low-density a-InGaZnO₄ (ρ = 5.53 g/cm³), O atom (neighbours Ga at 1.87 Å (which has 4 O), Zn at 1.89 Å (4 O), In at 2.06 Å (5 O); 3.23 Å from the defect) at an O vacancy (charge 0; the missing O was bonded to 1 Ga and 3 Zn; nearest metals Zn at 1.7 Å, Ga at 1.8 Å, Zn at 2.2 Å, Zn at 3.3 Å and Zn at 3.5 Å) | LAK on r2SCAN geometries (remark: such values missed their lab check; a learned potential made the glass) | C_Q (e²qQ/h) of ¹⁷O 3.27 MHz | EFG asymmetry parameter η 0.34